First-principles data

We ran r2SCAN+D3(BJ) on ZnAsS3 [C2/m, #12] (ε_biax = +1% in the (001) plane) and found that its computed Eg (direct) is 1.970 eV. We ran DFT (r2SCAN) on Sn2GeSi9 [P3m1, #156] (remark: without LO-TO splitting) and found that its top zone-centre optical mode is 480 cm⁻¹. When ZrPdNiSi2 [I-4m2, #119] is calculated with SevenNet-0 (machine-learned potential), the stiffness matrix element C44 is 54.89 GPa, the ν_VRH is 0.384, the polycrystalline longitudinal elastic wave velocity vl is 5.840 km s⁻¹, the transverse sound velocity vt of the polycrystalline aggregate is 2.535 km s⁻¹ and the Debye characteristic temperature from elastic data is 346.0 K. We ran DFT (PBEsol) on Ta4WTi [P4/mmm, #123] and found that its density of states within about 0.2 eV of the Fermi energy is 1.416 states/eV per atom, its polycrystalline shear modulus in the Voigt-Reuss-Hill approximation is 52.25 GPa, its modulus of elasticity (Hill average) is 144.3 GPa, its stiffness matrix element C11 is 268.8 GPa, its stiffness matrix element C12 is 178.5 GPa and its stiffness matrix element C13 is 165.1 GPa.